Simulation summary

compound; case; method; remark; result
reaction AlH(N(CH3)2)2* → Al(N(CH3)2)2* + H* on Al/Cu-terminated θ-CuAl2(101); -; RPBE//rev-vdW-DF2; this method puts whole depositions too far uphill; ΔE_rxn (species adsorbed separately) 0.06 eV
surface step Rh(CH₂CHCH₂)* + H* → Rh* + CH₃CHCH₂* on a Rh(100) surface; -; rev-vdW-DF2; this method puts whole depositions too far uphill; ΔE_rxn (species adsorbed separately) 0.33 eV
β-phase Si₃N₄(0001) at coverages of 6.0 OH nm⁻² and 6.0 NH nm⁻²; "reaction O-H* + Si2Cl6 → O-Si(SiCl3)Cl2* + HCl (first ligand exchange; SiCl3 = trichlorosilyl), 1.50 nm² surface cell"; HSE06-D3(BJ)//r²SCAN+rVV10; not checked against measurements; net energy change from isolated reactants to isolated products -0.62 eV
the reaction Pt(MeCp)* + O* → Pt* + cyclo[C(CH3)(O)CHCHCHCH]* on Pt(111); -; RPBE//rev-vdW-DF2; this method puts whole depositions too far uphill; ΔE_rxn (species adsorbed separately) 0.94 eV
the reaction HF* → F* + H* on Al/Ru-terminated RuAl(110); -; RPBE//rev-vdW-DF2; not checked against measurements; ΔE_rxn (species adsorbed separately) -0.98 eV
bond-breaking step that turns adsorbed CHCHCHCH into adsorbed CHCHCCH plus hydrogen adatom on Hf/N-terminated HfN(100); -; rev-vdW-DF2; not checked against measurements; ΔE_rxn (species adsorbed separately) 0.56 eV
reaction Al(CH3)2(Cp)* → Al(CH3)2* + (Cp)* on Al-terminated Ni2Al3(10-11); -; RPBE//rev-vdW-DF2; "this method puts whole depositions too far uphill; an adsorbate's ring lies on the surface, and has nearly left its metal"; ΔE_rxn (species adsorbed separately) -0.71 eV
step NH₃* + O* → NH₂* + OH* on the η2-CuAl(001) surface terminated by Al/Cu (setting b < c < a); -; optB88-vdW//rev-vdW-DF2; not checked against measurements; ΔE_rxn (species adsorbed separately) -0.29 eV
I atom transfer from adsorbed MoI₄ to the Si-terminated Mo₅Si₃(110) surface, leaving MoI₃*; -; r²SCAN+rVV10//rev-vdW-DF2; this method puts whole depositions too far uphill; ΔE_rxn (species adsorbed separately) -2.50 eV
decomposition of surface-bound N₂H₄ to surface-bound NH₂NH and H on Ru(0001) with 5.9 coadsorbed C₂H₅ per nm²; 1.02 nm² surface supercell; optB88-vdW//rev-vdW-DF2; not checked against measurements; ΔE_rxn (species adsorbed separately) -0.88 eV
fluorinated (0001)-oriented alpha-phase Al₂O₃, fluorine areal density 15.3×10¹⁴ cm⁻²; ligand transfer F* + CH3COCl → Cl* + CH3COF, which hands Cl to a top Al atom (originally bonded to 3 O and 3 F), surface unit cell of 1.37 nm²; ωB97M-V//r²SCAN+rVV10; "not checked against measurements; a surface atom is also pulled from its site; the product has a lower form"; "energy of reaction between the separated reactants and the separated products 2.52 eV; product desorption energy 0.53 eV"
F atom transfer from adsorbed AlHF₂ to the Al-terminated NiAl(100) surface, leaving AlHF*; -; optB88-vdW//rev-vdW-DF2; this method puts whole depositions too far uphill; ΔE_rxn (species adsorbed separately) -0.02 eV